1. reduced-density amorphous InGaZnO4 (ρ = 5.24 g cm⁻³), O atom (bonded to 2 In and 1 Zn; 3.17 Å from the defect) at an O vacancy (charge 0; the missing O was bonded to 1 In, 1 Ga and 1 Zn; nearest metals In at 1.4 Å, Ga at 1.4 Å, Zn at 2.6 Å, Zn at 3.4 Å and Zn at 3.5 Å): r2SCAN (remark: not checked against measurements; a learned potential made the glass; with the core hole its sign may differ) initial-state O 1s core-level shift (CLS) from the mean O binding energy in the defect-free film -0.21 eV, ΔE_B(O 1s, initial state) with respect to the same site in the defect-free cell -0.01 eV